Simulation summary

We ran PBE on K1 Ni1 Rb1 Sb2 (space group No. 63) and found that its magnetization M is 0.00 μB/atom.